formula, system, theory, remark, diameter of the largest hole left once the weakest-bound molecule is removed [Å], van der Waals footprint of the molecules as a fraction of the surface area, diameter of the largest pinhole in the layer [Å], "mean h_top of the molecules, measured from the surface [Å]"
a-MoO3 surface (4.1 OH nm⁻²) representing the native oxide of molybdenum, "full inhibitor layer of butanethiol (bound by BuSH + OH* → C4H9S* + H2O), 1.46 nm² supercell, coverage of 4.1 molecules/nm²", r2SCAN+rVV10, one patch of a glass that a learned potential made; the full layer is unfavourable at 200 °C and 100 Pa; this layer may not form, 2.8, 0.89, 1.7, 4.1
a-HfO2 (6.7 OH/nm²), "full inhibitor layer of butanethiol (bound by BuSH + OH* → C4H9S* + H2O), 1.19 nm² supercell, coverage of 3.3 molecules/nm²", r2SCAN+rVV10, one patch of a glass that a learned potential made, 3.7, 0.88, 2.2, 4.1
a-Al2O3 (7.2 OH/nm²), "full inhibitor layer of benzoic acid (bound by PhCOOH + OH* → C7H5O2* + H2O), 1.11 nm² supercell, coverage of 4.5 molecules/nm²", r2SCAN+rVV10, one patch of a glass that a learned potential made; the slab has a lower form, 3.2, 0.95, 1.2, 5.5
clean Cu(111), "full inhibitor layer of imidazole (bound by imidazole → C3H3N2* + ½ H2), 1.48 nm² supercell, coverage of 6.1 molecules/nm²", r2SCAN+rVV10, -, 2.4, 0.98, 0.5, 4.9